Computed values

monoclinic hafnium oxide (space group P2₁/c), interstitial Ti, lowest-energy structure on the migration pathway by DFT-r2SCAN (remark: a rival form or path lies close; an unsure charge correction; not checked against measurements) => defect relaxation volume in charge state +4 at EF = E_VBM 11.9 Å3, relaxation volume ΔV_rel of the +4 charge state, Fermi energy at the conduction band edge 15.3 Å3
alpha-Al2O3 (space group R-3c), vacancy of Al next to interstitial H, in its lowest form at each charge by HSEsol (remark: not checked against measurements) => defect relaxation volume in charge state -2 at EF = E_VBM 3.8 Å3, relaxation volume ΔV_rel of the -2 charge state, Fermi energy at the conduction band edge -12.1 Å3, sensitivity of the defect formation energy to biaxial tensile strain in the (001) plane, charge state -2, electron chemical potential at the VBM -228 meV/%, dE_f/dε for uniaxial stress ∥ [100] (ε > 0 in tension, q = -2, EF = E_VBM, min. over orientations) -99 meV/%, strain coefficient of the formation energy (tension positive) for uniaxial loading along [100] with free lateral relaxation, most positive over orientations, charge -2, Fermi level at EV -53 meV/%
Nb₃Al (triniobium aluminide) (space group Pm3̄n), O substituting for Nb in an off-center position by DFT-r2SCAN (remark: the lattice has imaginary phonons in one or more functionals; may depend on the cell's size) => ΔV_rel, 216-site supercell -1.4 Å3, minimum interatomic distance between the defect atom and Al 2.07 Å, Δr(O), displacement of the defect atom from the site centre 1.46 Å, Bader net charge of the oxygen atom forming the defect -1.41 e
4H-silicon carbide, interstitial O, lowest-energy structure taken separately for each charge by DFT-HSE06 (remark: not checked against measurements) => defect relaxation volume in charge state +1 at EF = E_VBM 9.9 Å3, relaxation volume ΔV_rel of the +1 charge state, Fermi energy at the conduction band edge 10.3 Å3, sensitivity of the defect formation energy to biaxial tensile strain in the (001) plane, charge state +1, electron chemical potential at the VBM -290 meV/%, dE_f/dε for uniaxial stress ∥ [100] (ε > 0 in tension, q = +1, EF = E_VBM, min. over orientations) -172 meV/%, strain coefficient of the formation energy (tension positive) for uniaxial loading along [100] with free lateral relaxation, most positive over orientations, charge +1, Fermi level at EV -1 meV/%
GaN (gallium nitride), vacancy–O complex (V_Ga–O_N), lowest-energy structure taken separately for each charge by DD-r2SCAN (remark: not checked against measurements) => defect relaxation volume in charge state -2 at EF = E_VBM 2.4 Å3, relaxation volume ΔV_rel of the -2 charge state, Fermi energy at the conduction band edge -9.7 Å3, sensitivity of the defect formation energy to biaxial tensile strain in the (001) plane, charge state -2, electron chemical potential at the VBM -15 meV/%, dE_f/dε for uniaxial stress ∥ [100] (ε > 0 in tension, q = -2, EF = E_VBM, min. over orientations) -9 meV/%, strain coefficient of the formation energy (tension positive) for uniaxial loading along [100] with free lateral relaxation, most positive over orientations, charge -2, Fermi level at EV 3 meV/%
θ-copper dialuminide (space group I4/mcm), S-for-Al substitution by DFT-PBEsol (remark: not checked against measurements) => V_rel 0.0 Å3, strain derivative of the formation energy under tensile biaxial strain in the (001) plane 57 meV/%, formation energy change per unit tensile strain under [100] uniaxial stress 19 meV/%
monoclinic zirconia, C-for-O substitution, lowest-energy structure taken separately for each charge by DFT-HSE06 (remark: not checked against measurements) => defect relaxation volume in charge state -2 at EF = E_VBM 6.9 Å3, relaxation volume ΔV_rel of the -2 charge state, Fermi energy at the conduction band edge 8.0 Å3, sensitivity of the defect formation energy to biaxial tensile strain in the (001) plane, charge state -2, electron chemical potential at the VBM -184 meV/%, linear coefficient of E_f(ε) for uniaxial stress in the [100] direction, ε > 0 in tension, charge state -2, εF at the VBM -119 meV/%
Mo (space group Im-3m), S trapped at a vacancy, S next to 13 Mo by DFT-r2SCAN (remark: rough, from a coarse k-mesh) => V_rel -3.2 Å3
ε-cobalt monosilicide, Pd-for-Co substitution by DFT-r2SCAN (remark: not checked against measurements) => V_rel 6.3 Å3, strain derivative of the formation energy under tensile biaxial strain in the (001) plane -120 meV/%, formation energy change per unit tensile strain under [100] uniaxial stress -43 meV/%
InGaZnO4 (space group P2/m), Sn on Ga's site next to a vacancy of O, with its cations ordered, in its lowest form at each charge by DFT-r2SCAN (remark: the pair may not be bound; not checked against measurements) => defect relaxation volume in charge state +3 at EF = E_VBM 20.8 Å3, relaxation volume ΔV_rel of the +3 charge state, Fermi energy at the conduction band edge 30.3 Å3, sensitivity of the defect formation energy to biaxial tensile strain in the (001) plane, charge state +3, electron chemical potential at the VBM 95 meV/%, linear coefficient of E_f(ε) for uniaxial stress in the [100] direction, ε > 0 in tension, charge state +3, εF at the VBM -15 meV/%
beta-gallium oxide, Au-for-Ga substitution, lowest-energy structure taken separately for each charge by DD-r2SCAN (remark: not checked against measurements) => defect relaxation volume for q = 0 8.4 Å3, slope of the defect formation energy versus biaxial strain in the (001) plane (tensile positive) for charge state 0 -158 meV/%, slope of defect formation energy vs. axial tensile strain, uniaxial stress in the [100] direction, q = 0 16 meV/%
Si (silicon), Li–Zn complex (Liᵢ–Zn_Si), lowest-energy structure taken separately for each charge by DFT-r2SCAN => defect relaxation volume in charge state -1 at EF = E_VBM 6.6 Å3, relaxation volume ΔV_rel of the -1 charge state, Fermi energy at the conduction band edge 9.4 Å3, sensitivity of the defect formation energy to biaxial tensile strain in the (001) plane, charge state -1, electron chemical potential at the VBM -51 meV/%, dE_f/dε for uniaxial stress ∥ [110] (ε > 0 in tension, q = -1, EF = E_VBM, min. over orientations) -28 meV/%, strain coefficient of the formation energy (tension positive) for uniaxial loading along [110] with free lateral relaxation, most positive over orientations, charge -1, Fermi level at EV -19 meV/%
IrO₂ (iridium oxide) (space group P4₂/mnm), F hopping between interstitial positions, at the highest-energy transition state for diffusion along [001], F coordinated by 4 Ir and 5 O by DFT-r2SCAN (remark: rough, from a coarse k-mesh) => V_rel 2.0 Å3
beta-Si3N4 (space group P63/m), O on N's site next to Si on N's site, in its lowest form at each charge by DFT-HSE06 (remark: not checked against measurements) => defect relaxation volume in charge state -2 at EF = E_VBM 16.4 Å3, relaxation volume ΔV_rel of the -2 charge state, Fermi energy at the conduction band edge 12.0 Å3, sensitivity of the defect formation energy to biaxial tensile strain in the (001) plane, charge state -2, electron chemical potential at the VBM -394 meV/%, dE_f/dε for uniaxial stress ∥ [100] (ε > 0 in tension, q = -2, EF = E_VBM, min. over orientations) -173 meV/%, strain coefficient of the formation energy (tension positive) for uniaxial loading along [100] with free lateral relaxation, most positive over orientations, charge -2, Fermi level at EV -61 meV/%
Mo3Si (space group Pm-3n), Pt on Mo's site by DFT-r2SCAN => ΔV_rel, 216-site supercell 1.3 Å3, minimum interatomic distance between the defect atom and Mo 2.53 Å, Bader net charge of the platinum atom forming the defect -1.13 e
ZnO (zinc oxide), As-for-O substitution, lowest-energy structure taken separately for each charge by DD-r2SCAN (remark: not checked against measurements) => defect relaxation volume for q = 0 16.1 Å3, slope of the defect formation energy versus biaxial strain in the (001) plane (tensile positive) for charge state 0 -120 meV/%, dE_f/dε for uniaxial stress ∥ [100] (ε > 0 in tension, q = 0, min. over orientations) -58 meV/%, strain derivative of the defect formation energy for uniaxial stress along [100] (tensile strain positive), charge state 0, maximum over defect orientations -21 meV/%
bixbyite indium oxide (space group Ia3̄), N–N complex (N_O–N_O), lowest-energy structure taken separately for each charge by DFT-HSE06 (remark: not checked against measurements) => defect relaxation volume in charge state +1 at EF = E_VBM 3.9 Å3, relaxation volume ΔV_rel of the +1 charge state, Fermi energy at the conduction band edge 9.9 Å3
AlN (aluminum nitride), O–B complex (O_N–B_Al), lowest-energy structure taken separately for each charge by DD-r2SCAN (remark: not checked against measurements) => defect relaxation volume in charge state +1 at EF = E_VBM -7.1 Å3, relaxation volume ΔV_rel of the +1 charge state, Fermi energy at the conduction band edge -0.1 Å3, sensitivity of the defect formation energy to biaxial tensile strain in the (001) plane, charge state +1, electron chemical potential at the VBM 199 meV/%, dE_f/dε for uniaxial stress ∥ [100] (ε > 0 in tension, q = +1, EF = E_VBM, min. over orientations) 32 meV/%, strain coefficient of the formation energy (tension positive) for uniaxial loading along [100] with free lateral relaxation, most positive over orientations, charge +1, Fermi level at EV 148 meV/%
zinc-blende SiGe, N-for-Si substitution, ordered phase of the alloy, minimum-energy defect configuration at each q by DFT-r2SCAN (remark: not checked against measurements) => defect relaxation volume for q = 0 -19.9 Å3, slope of the defect formation energy versus biaxial strain in the (001) plane (tensile positive) for charge state 0 136 meV/%, slope of defect formation energy vs. axial tensile strain, uniaxial stress in the [110] direction, q = 0 66 meV/%
InP (indium phosphide), O-for-P substitution, lowest-energy structure taken separately for each charge by DD-r2SCAN => defect relaxation volume in charge state +1 at EF = E_VBM -19.9 Å3, relaxation volume ΔV_rel of the +1 charge state, Fermi energy at the conduction band edge -5.8 Å3, sensitivity of the defect formation energy to biaxial tensile strain in the (001) plane, charge state +1, electron chemical potential at the VBM 80 meV/%, linear coefficient of E_f(ε) for uniaxial stress in the [110] direction, ε > 0 in tension, charge state +1, εF at the VBM 40 meV/%
HfZrO₄ (HZO) (space group Pc), vacancy–C complex (V_O–C_O), ordered phase of the alloy, minimum-energy defect configuration at each q by DD-r2SCAN (remark: not checked against measurements) => defect relaxation volume in charge state -2 at EF = E_VBM 6.2 Å3, relaxation volume ΔV_rel of the -2 charge state, Fermi energy at the conduction band edge 1.9 Å3, sensitivity of the defect formation energy to biaxial tensile strain in the (001) plane, charge state -2, electron chemical potential at the VBM -148 meV/%, linear coefficient of E_f(ε) for uniaxial stress in the [100] direction, ε > 0 in tension, charge state -2, εF at the VBM 9 meV/%
C (carbon) (space group Fd3̄m), Si–vacancy pair (V_C–Si_C), lowest-energy structure taken separately for each charge by DFT-HSE06 => defect relaxation volume for q = 0 3.2 Å3, slope of the defect formation energy versus biaxial strain in the (001) plane (tensile positive) for charge state 0 -164 meV/%, dE_f/dε for uniaxial stress ∥ [110] (ε > 0 in tension, q = 0, min. over orientations) -222 meV/%, strain derivative of the defect formation energy for uniaxial stress along [110] (tensile strain positive), charge state 0, maximum over defect orientations 60 meV/%